Simulation summary

We ran DFT-r2SCAN on rhombohedral CdSnTe2 (space group R-3m, #166) (on the lattice of PbSnTe2) and found that its D(E) averaged from about 0.2 eV below to about 0.2 eV above EF is 0.119 states/eV per atom. When triclinic iron tetranitride (FeN4) (space group P-1, #2) (-3% biaxial strain in the (001) plane) is calculated with DFT-PBEsol, the D(E) averaged from about 0.2 eV below to about 0.2 eV above EF is 0.326 states/eV per atom, the spin polarisation in the vicinity of the Fermi level is -43.96 %, the maximum atom-resolved spin moment is 0.151 μB, the strain energy is 28.24 meV/atom and the average in-plane stress (tensile positive) is -21.56 GPa. We ran r²SCAN+SOC on hexagonal chromous sulfide (CrS) (space group P63/mmc, #194) (remark: not the ground state) and found that its D(E) averaged from about 0.2 eV below to about 0.2 eV above EF is 0.493 states/eV per atom, its maximum atom-resolved spin moment is 3.007 μB and its magnitude of the largest atomic orbital magnetic moment is 0.011 μB. As measured, CrS (C2/c) has an ordered moment of 3.4 μB (for Cr, 77 K). When trigonal Hf2Te6Ti (space group P-3m1, #164) (+1% biaxial strain in the (0001) plane) is calculated with rVV10, the D(E) averaged from about 0.2 eV below to about 0.2 eV above EF is 0.397 states/eV per atom, the strain energy is 1.612 meV/atom and the average in-plane stress (tensile positive) is 0.868 GPa. When orthorhombic FrHNi (space group Cmcm, #63) is calculated with BEEF-vdW, the D(E) averaged from about 0.2 eV below to about 0.2 eV above EF is 0.525 states/eV per atom, the Hill-averaged shear modulus GH is 6.08 GPa, the Hill Young's modulus EH is 16.06 GPa, the ν (Hill average) is 0.321, the longitudinal wave velocity of the polycrystalline aggregate is 1.970 km s⁻¹ and the isotropic aggregate VS is 1.012 km s⁻¹. We ran HSE12s on orthorhombic ordered Sn0.5Ge2.5C (space group Cmm2, #35) (at 2 GPa) and found that its D(E) averaged from about 0.2 eV below to about 0.2 eV above EF is 0.066 states/eV per atom. We ran DFT (LDA) on FeGeO3 (space group Pmma) and found that its D(E) averaged from about 0.2 eV below to about 0.2 eV above EF is 0.752 states/eV per atom, its spin polarisation in the vicinity of the Fermi level is -87.91 % and its maximum atom-resolved spin moment is 3.549 μB. We ran DFT-r2SCAN on SnPbSi2Te6 (space group P312) and found that its D(E) averaged from about 0.2 eV below to about 0.2 eV above EF is 0.269 states/eV per atom. When CaZrP2 (space group R-3m) is calculated with DFT (LDA), the D(E) averaged from about 0.2 eV below to about 0.2 eV above EF is 0.162 states/eV per atom and the ⟨vF⟩ is 5.709 10⁵ m/s. When tetragonal Au2MgTa (space group P4/mmm, #123) is calculated with HSE03, the D(E) averaged from about 0.2 eV below to about 0.2 eV above EF is 0.498 states/eV per atom and the ⟨vF⟩ is 7.278 10⁵ m/s. We ran DFT-HSE06 on delafossite CoO2Pd (space group R-3m, #166) (+3.6% shear strain between [11-20] and [1-100]) and found that its D(E) averaged from about 0.2 eV below to about 0.2 eV above EF is 0.078 states/eV per atom. We ran WC on tetragonal AgAl3 (space group P4/nmm, #129) (remark: doubtful: the k-mesh, or the interpolation on it, may be too coarse) and found that its D(E) averaged from about 0.2 eV below to about 0.2 eV above EF is 0.312 states/eV per atom. When orthorhombic AsPRu4Si2Sr2 (space group Amm2, #38) (-3% uniaxial strain along [010], other dimensions held) is calculated with optB88-vdW, the D(E) averaged from about 0.2 eV below to about 0.2 eV above EF is 0.456 states/eV per atom. We ran rev-vdW-DF2 on orthorhombic barium monosilicide (BaSi) (space group Imma, #74) and found that its D(E) averaged from about 0.2 eV below to about 0.2 eV above EF is 0.329 states/eV per atom and its ⟨vF⟩ is 5.621 10⁵ m/s. When CaCrMnP2 (space group I-4m2) is calculated with vdW-DF2, the D(E) averaged from about 0.2 eV below to about 0.2 eV above EF is 0.502 states/eV per atom, the spin polarisation in the vicinity of the Fermi level is -1.16 % and the maximum atom-resolved spin moment is 1.728 μB. We ran DFT-PBEsol on orthorhombic ordered Hf0.5Zr0.5Au (space group Pmmm, #47) and found that its D(E) averaged from about 0.2 eV below to about 0.2 eV above EF is 1.002 states/eV per atom, its ⟨vF⟩ is 4.913 10⁵ m/s, its intraband plasma frequency ωp (isotropic average) is 6.789 eV and its ⟨ρλ⟩ (orientational average) is 6.482 10⁻¹⁶ Ω m². When trigonal Pt2S3Se3Ta (space group P3m1, #156) (-1.6% uniaxial strain along [1-100]) is calculated with optB86b-vdW, the D(E) averaged from about 0.2 eV below to about 0.2 eV above EF is 0.248 states/eV per atom. We ran DFT-PBEsol on Cu3Au-type Ni3Pt (+1% biaxial strain in the (110) plane) and found that its D(E) averaged from about 0.2 eV below to about 0.2 eV above EF is 1.619 states/eV per atom, its ⟨vF⟩ is 2.548 10⁵ m/s, its spin polarisation in the vicinity of the Fermi level is -63.83 %, its maximum atom-resolved spin moment is 0.722 μB, its strain energy is 3.175 meV/atom and its average in-plane stress (tensile positive) is 4.324 GPa. We ran DFT-r2SCAN on SrCaAuAg (space group F-43m) and found that its D(E) averaged from about 0.2 eV below to about 0.2 eV above EF is 0.700 states/eV per atom, its ⟨vF⟩ is 6.240 10⁵ m/s, its intraband plasma frequency ωp (isotropic average) is 5.770 eV and its ⟨ρλ⟩ (orientational average) is 10.67 10⁻¹⁶ Ω m². When rhombohedral AuBa2Cu (space group R3m, #160) is calculated with DFT-r2SCAN, the D(E) averaged from about 0.2 eV below to about 0.2 eV above EF is 0.644 states/eV per atom and the ⟨vF⟩ is 3.573 10⁵ m/s. We ran mTASK on HgSnS2 (space group R-3m) and found that its D(E) averaged from about 0.2 eV below to about 0.2 eV above EF is 0.147 states/eV per atom. When B1 indium(II) selenide (+2.25% biaxial strain in the (001) plane, other dimensions held) is calculated with vdW-DF3-opt2, the D(E) averaged from about 0.2 eV below to about 0.2 eV above EF is 0.520 states/eV per atom, the ⟨vF⟩ is 7.919 10⁵ m/s, the strain energy is 9.173 meV/atom and the average in-plane stress (tensile positive) is 2.270 GPa. We ran DFT-HSE06 on Rh4Ni (space group I4/m) (at 5 GPa) and found that its D(E) averaged from about 0.2 eV below to about 0.2 eV above EF is 0.982 states/eV per atom. When orthorhombic Hf2N4TaZr (space group Pmm2, #25) is calculated with r²SCAN+SOC, the D(E) averaged from about 0.2 eV below to about 0.2 eV above EF is 0.345 states/eV per atom. When tetragonal Co3Fe2Mn (space group P4/mmm, #123) is calculated with DFT (LDA), the D(E) averaged from about 0.2 eV below to about 0.2 eV above EF is 0.836 states/eV per atom, the spin polarisation in the vicinity of the Fermi level is -0.65 % and the maximum atom-resolved spin moment is 2.874 μB. When cubic GaGePt (space group F-43m, #216) (on the lattice of CoGaGe) is calculated with DFT (LDA), the D(E) averaged from about 0.2 eV below to about 0.2 eV above EF is 0.283 states/eV per atom and the ⟨vF⟩ is 10.20 10⁵ m/s. We ran DFT-HSE06 on epsilon-Ag3Sn (space group Pmmn) (+1% biaxial strain in the (001) plane) and found that its D(E) averaged from about 0.2 eV below to about 0.2 eV above EF is 0.207 states/eV per atom, its strain energy is 1.476 meV/atom and its average in-plane stress (tensile positive) is 1.105 GPa. We ran TASK on Y3Ru2Ni (space group P4/mmm) (remark: doubtful) and found that its D(E) averaged from about 0.2 eV below to about 0.2 eV above EF is 0.389 states/eV per atom. When BaMgCu2Si2 (space group P-3m1) is calculated with DFT-HSE06, the D(E) averaged from about 0.2 eV below to about 0.2 eV above EF is 0.391 states/eV per atom. We ran HISS on tetragonal KNi2Se2 (space group I4/mmm, #139) (at 4 GPa) (remark: doubtful: it relaxed to a cell whose proportions differ from the given one's by over 8%) and found that its D(E) averaged from about 0.2 eV below to about 0.2 eV above EF is 0.554 states/eV per atom. When rhombohedral CGeSi8 (space group R3m, #160) (at 8 GPa) is calculated with revTPSS, the D(E) averaged from about 0.2 eV below to about 0.2 eV above EF is 0.085 states/eV per atom. We ran DFT-PBEsol on Mg4IrCu (space group I422) (at 7.5 GPa) and found that its D(E) averaged from about 0.2 eV below to about 0.2 eV above EF is 0.214 states/eV per atom.